Computed values

reactant complex of the gas-phase reaction Mo(MeCp)(CO)(NO) + Si(NH2)(OSiH3)3 → MoH(NHSi(OSiH3)3)(MeCp)(CO)(NO), singlet; second reactant: a molecular model of an amino group on oxide; surface modeled: silicon oxynitride by r²SCAN-D4//ωB97X-D3(BJ) (remark: not checked against measurements) → enthalpy change from the free reactants at 298 K -168.7 kJ mol⁻¹
sapphire (Al2O3), Mg(Al)–Mg(Al), charge 0, spin 1, about Ci symmetry, nucleus: O with 3 Al at 1.85 to 1.93 Å and 1 Mg at 2.04 Å, 2.55 Å from the atom with the most spin, mean of 2 alike by HSE06 → isotropic ¹⁷O HFCC -3.08 MHz, anisotropic part b of the ¹⁷O hyperfine interaction (A∥ = a_iso + 2b) -4.18 MHz, ¹⁷O quadrupole coupling constant 3.38 MHz, quadrupole asymmetry parameter 0.12, spin-up minus spin-down electron count in the atom's Voronoi cell 0.045 electrons, site-projected net spin of s character (PAW sphere) 0.001 electrons
gas-phase dissociative electron attachment e⁻ + Nb(SiMe3)Cl4 → NbCl4 + SiMe3⁻ by r²SCAN-D4//ωB97X-D3(BJ) (remark: not checked against measurements) → E_th (thermochemical, 0 K) 0.86 eV
alpha-quartz SiO2, V(Si)–P(Si), total magnetic moment 1 μB for q = 0 and 0 μB for q = -1, metastable configuration at q = 0 by HSE06 (remark: such barriers missed their lab check, and real ones can be far lower) → classical electron trapping barrier from configuration-coordinate potential energy curves, defect charge 0 before capture 1.91 eV, E_b (Marcus), hole capture, q = -1 0.06 eV
β-Ga2O3, Cd(Ga) center, minimum-energy configuration at every charge state by r2SCAN (remark: not checked against measurements) → relaxation volume of the defect with charge -1, electron chemical potential at the VBM 11.6 Å^3, ΔV_rel (q = -1, E_F = E_C) 4.4 Å^3, rate of change of the formation energy with equibiaxial tensile strain in (001), charge -1, Fermi level at the top of the valence band -206 meV/%, slope of defect formation energy vs. tensile strain, uniaxial stress along [100], charge -1, Fermi level at the valence band edge -44 meV/%
ordered Ga0.5Al0.5Sb (P-4m2, no. 115), Pd(Ga) center, ordered phase of the alloy, optimal growth conditions for incorporation, chemical potentials of -1.36 eV (Pd) and -0.41 eV (Ga) relative to their elemental references by r²SCAN+rVV10 with HSE06 band edges (remark: not checked against measurements) → defect formation energy at the valence band maximum (q = -2) 3.95 eV, defect formation energy at the valence band maximum (q = -3) 5.44 eV
rutile SnO2, Sc(Sn) center, minimum-energy configuration at every charge state by DD-r²SCAN (remark: not checked against measurements) → relaxation volume of the defect with charge -1, electron chemical potential at the VBM 2.6 Å^3, ΔV_rel (q = -1, E_F = E_C) -6.0 Å^3, rate of change of the formation energy with equibiaxial tensile strain in (001), charge -1, Fermi level at the top of the valence band -53 meV/%, slope of defect formation energy vs. tensile strain, uniaxial stress along [100], charge -1, Fermi level at the valence band edge -11 meV/%
bare Mo(110), Cl atom (bonded to W, and to Mo of the surface; one of 2 alike) of intact adsorbed WCl5, coverage 0.89 per nm² by RPBE ΔSCF on r²SCAN+rVV10 geometries (remark: its lab check passed, but had no case like this; at best metastable, as a reacted form is lower) → E_B(Cl 2p3/2) (E_F = 0, calibrated to one experimental line) 198.83 eV
amorphous In-Ga-Zn-O (In:Ga:Zn = 1:4:1), O atom (bonded to 2 In, 1 Ga and 1 Zn at 1.94 to 2.16 Å), pristine, quenched model 4 by r²SCAN with semicore states (remark: such values missed their lab check; a learned potential made the glass) → ¹⁷O quadrupolar coupling constant C_Q 2.00 MHz
diffusion of the Al self-interstitial along the coincidence interface of RuAl(110) with N-terminated TiN(111), coincidence-site match of 13:21 surface cells, θ = 11.3°, TiN strain 1.7%, -1.2% by PBEsol (remark: the same calculation in r2SCAN missed its lab check; an idealized interface) → migration energy barrier in the [001] direction 1.77 eV, migration energy barrier in the [1-10] direction 1.77 eV
VC (Fm-3m, no. 225), F(i) diffusion, resting state: F_C + kicked-out C by r²SCAN + harmonic transition-state theory (remark: not checked against measurements; run without spin, though r2SCAN would give the crystal moments; the small cell strains the saddle, raising its energy; a lower path may have been missed; most of the impurity would be trapped at vacancies, so a measured diffusivity would be lower) → log₁₀[D(100 °C)/(m² s⁻¹)] -60.7, log₁₀[D(400 °C)/(m² s⁻¹)] -36.4, log₁₀[D(800 °C)/(m² s⁻¹)] -25.2, diffusion activation energy Q (from the slope of the Arrhenius plot at 400 °C) 4.03 eV, log10 of the diffusion pre-exponential factor D_0 (m²/s) at 400 °C -6.2
bixbyite Y2O3, Sb(Y) center, charge -3, spin 1/2, on the Y site with 6 O at a mean 2.28 Å, about C2 symmetry, nucleus: O with 4 Y at 2.19 to 2.33 Å, 3.73 Å from the atom with the most spin, mean of 2 alike by r²SCAN on HSE06 geometries (remark: this charge is never the stable one; in a test radical the isotropic part was over 25% off the all-electron value) → isotropic ¹⁷O HFCC -17.6 MHz, anisotropic part b of the ¹⁷O hyperfine interaction (A∥ = a_iso + 2b) -4.53 MHz
ordered ZnSe0.25S0.75 (P-43m, no. 215), Mo(i) center, ordered phase of the alloy by DD-RSH-CAM (remark: a lower state may be missing; this method missed its lab check on levels) → zero-phonon line for hole capture in charge state +1 2.10 eV, relaxation energy E_rel (hole capture, initial charge +1) 0.31 eV, ⟨ħω⟩ (h⁺ capture, initial q = +1) 29 meV, lower limit of the Huang-Rhys parameter for hole capture at q = +1 10.9, classical NMP hole-capture barrier (initial charge state +1) 2.55 eV, peak emission energy E_em for hole capture at charge +1 (if radiative) 1.78 eV
MgO (Fm-3m), Nb on Mg's site, charge +1, spin 1, about D4h symmetry, nucleus: O with 6 Mg at 2.07 to 2.11 Å, 4.71 Å from the atom with the most spin, mean of 8 alike by HSE06 → isotropic ¹⁷O HFCC -0.33 MHz, anisotropic part b of the ¹⁷O hyperfine interaction (A∥ = a_iso + 2b) -0.14 MHz, ¹⁷O quadrupole coupling constant 0.13 MHz, quadrupole asymmetry parameter 0.09, spin-up minus spin-down electron count in the atom's Voronoi cell 0.001 electrons
the reaction Al(N(CH3)2)3* → Al(N(CH3)2)2* + N(CH3)2* on Al-terminated θ-CuAl2(001) precovered with 21.9 Cu per nm², 1.83 nm² cell by RPBE//rev-vdW-DF2 (remark: the surface itself rearranges; the layer has a lower arrangement that the search missed; the layer rearranges into a lower form than its reference; the layer is metastable) → reaction barrier measured from the adsorbed reactant 0.77 eV
gas-phase conversion of HfCl4 to Hf(CH3S)Cl3 via protonolysis by CH3SH with release of HCl by ωB97X-D3(BJ) → d(Hf-Cl) for the reacting bond of reactant 1 2.31 Å, Mayer bond order of the reacting Hf-Cl bond in the first reactant 1.17, Hirshfeld partial charge on the Hf atom of the first reactant 0.66 e, separation between the H and S atoms of the second reactant's reacting bond 1.34 Å, Mayer bond order in reactant 2 of the H–S bond involved in the reaction 0.98
zircon-type HfSiO4, Si(Hf)–La(Hf), minimum-energy configuration at every charge state by r2SCAN (remark: the pair may not be bound; not checked against measurements) → relaxation volume of the defect with charge -3, electron chemical potential at the VBM 29.4 Å^3, ΔV_rel (q = -3, E_F = E_C) 17.5 Å^3, rate of change of the formation energy with equibiaxial tensile strain in (001), charge -3, Fermi level at the top of the valence band -557 meV/%, strain sensitivity of the defect formation energy under [100] uniaxial tensile stress, signed minimum over orientations (q = -3, Fermi level at VBM) -267 meV/%, upper limit over orientations of the formation energy vs. tensile strain slope, uniaxial stress along [100], charge -3, Fermi energy at the valence band edge -261 meV/%
Si2H6 adsorbed on Si-terminated NiSi2(111) precovered with 9.5 Cl per nm², in-plane cell area 1.15 nm² by r²SCAN+rVV10//rev-vdW-DF2 (remark: the same calculation in rev-vdW-DF2 missed its lab check on clean surfaces; the surface itself rearranges) → E_ad (negative = bound) -0.25 eV, change in adsorption energy relative to the clean surface (positive = weaker binding) 0.10 eV
polar orthorhombic HfO2 (Pca2_1, no. 29), Y(Hf)–Si(Hf), charge 0, spin 1/2, about C1 symmetry, nucleus: O with 3 Hf at 2.08 to 2.22 Å and 1 O at 2.19 Å, 2.19 Å from the atom with the most spin by HSE06 (remark: a lower, rearranged state exists; the electron may be partly the host's own) → spin-up minus spin-down p occupation in the atom's PAW sphere 0.299 electrons
diffusion of Ta along the fcc Rh Σ5 (310)[001] symmetric tilt GB by RPBE (remark: the same calculation in r2SCAN missed its lab check) → migration barrier of the Ta_Rh–V_Rh complex in the [001] direction 1.05 eV, migration barrier of the Ta_Rh–V_Rh complex in the [1-30] direction 1.20 eV, tantalum interstitial or interstitialcy migration barrier in the [001] direction 0.56 eV, tantalum interstitial or interstitialcy migration barrier in the [1-30] direction 0.69 eV
pristine Si0.5Ge0.5(100) with buckled dimers in a p(2×2) arrangement, S atom (in F3S; bonded to 3 F, and to Ge of the surface) of reacted SF6 (split into F3S (on Ge), F (on Ge) and 2 × F (on Si)), at a coverage of 0.82/nm² by r²SCAN on r²SCAN+rVV10 geometries (remark: one random arrangement of the alloy; other products may be lower) → atoms-in-molecules (AIM) charge on S in the ground state 1.45 e
single Na atom on free-standing graphene with a single C vacancy (biaxial tension, 2%) by rev-vdW-DF2 on r²SCAN+rVV10 geometries (remark: the same calculation in r2SCAN+rVV10 missed its lab check; the saddle is unconfirmed) → energy relative to an adatom on the pristine sheet at the transition state for passing through 3.80 eV
cubic SrTiO3 (Pm-3m, no. 221), K(i) center, chemical potentials referenced to the elemental phases by rev-vdW-DF2 with HSE06 band edges (remark: a lower state may be missing; not checked against measurements) → defect formation energy E^f for a mid-gap Fermi level 4.14 eV, ground-state defect charge for E_F − E_V = E_g/2 1 e
Ru(0001)-p(2×2)-O (θ = 1/4, hcp sites), C atom (bonded to H and 2 C, and to Ru of the surface; one of 4 alike) of intact adsorbed benzaldehyde, at a coverage of 0.99/nm² by RPBE ΔSCF on r²SCAN+rVV10 geometries (remark: not checked against measurements; a bond of the surface opens) → core-level C 1s binding-energy shift (relative to C bonded to H and 2 C in gaseous benzaldehyde, a mean over 4 such atoms, after adding the adsorbate-free surface's work function) -1.63 eV
WSi2 (I4/mmm, no. 139), osmium diffusing by the vacancy mechanism, substitutional on the W site, paired with V_W by optB86b-vdW on r²SCAN geometries (remark: not checked against measurements; an upper bound; activation energies built on it missed their lab check) → barrier to migration parallel to the (001) plane 6.50 eV, upper bound on the barrier to 3D long-range migration, E_m 8.33 eV, energy of the highest solute–vacancy exchange transition state above the lowest-energy solute–vacancy pair 5.24 eV
amorphous In-Ga-Zn-O (In:Ga:Zn = 1:3:2), O atom (bonded to 1 In and 2 Ga at 1.83 to 2.17 Å), pristine, quenched model 6 by LAK on r²SCAN geometries (remark: such values missed their lab check; a learned potential made the glass) → ¹⁷O quadrupolar coupling constant C_Q 4.22 MHz
wurtzite AlN with Zn on 4.17% of the cation sites and O on 4.17% of the anion sites, stress-free, one quasi-random Al46Zn2N46O2 cell, lowest unconstrained path found for polarization reversal in 48 formula units by LDA (remark: not checked against measurements) → polarization switching barrier 91.8 meV per formula unit
the aqueous cleavage of the Ga-O bond of Ga(OH)2(H2O)-OSn(OH)3 (a cluster model of an oxide of In, Ga, Zn or Sn, such as IGZO or ITO) by H2O2 (keeping its O-O bond), 3 further explicit waters, etchant at 1 mol/L, a path on which the metal first binds the new group by ωB97M-V/SMD//B3LYP-D4 (remark: this method missed its lab check; includes the metal's uptake of water; the metal may hold too few waters; forms with a further bridge, which can be much lower, were left out) → reactant-complex free energy at 25 °C, referenced to the free reactants -66.5 kJ mol⁻¹, Gibbs free energy of the first transition state (Ga-O bond formation and H transfer) relative to the separated reactants at 25 °C -41.3 kJ mol⁻¹, ΔG_TS2 relative to the free reactants (Ga-O breaking, T = 25 °C) -21.8 kJ mol⁻¹, Gibbs energy ΔG of the post-reactive complex relative to the reactants at infinite separation (25 °C) -41.4 kJ mol⁻¹
inward diffusion of Cl at the Mo/Si-terminated tetragonal MoSi2(110) surface, 1.9 Cl atoms/nm² coverage, out of the favoured surface site into the favoured site 2.15 to 4.3 Å below the surface by RPBE on rescaled rev-vdW-DF2 geometries (remark: not checked against measurements; a lower route may have been missed; the saddle leads to a state with a displaced host atom) → overall activation barrier E_a (not ZPE-corrected) 9.79 eV
reaction Pt(CH3)3(Cp)* → Pt(CH3)2(Cp)* + CH3* on Pt(111) by harmonic transition-state theory on rev-vdW-DF2 (remark: this method missed its lab check on barriers; an adsorbate's ring lies on the surface, and has nearly left its metal) → 300 °C reverse rate constant per site at unit coverages, log10(k/s⁻¹) -16.5
BiSbTe3 (P2/m), Zn on Bi's site, an ordered alloy by r²SCAN+rVV10 → zinc Bader net charge at a total defect charge of -1 0.56 e
intermediate of the gas-phase reaction Ru(C2H5)Cp(CO)2 + SiH3OH → Ru(OSiH3)Cp(CO)2 + C2H6, singlet, in which the incoming O or N is bound to a CO's carbon; second reactant: a molecular model of a lone silanol, in its smallest model; surface modeled: silica by PBE0-D3(BJ)//ωB97X-D3(BJ) (remark: not checked against measurements) → enthalpy change from the free reactants at 298 K 54.0 kJ mol⁻¹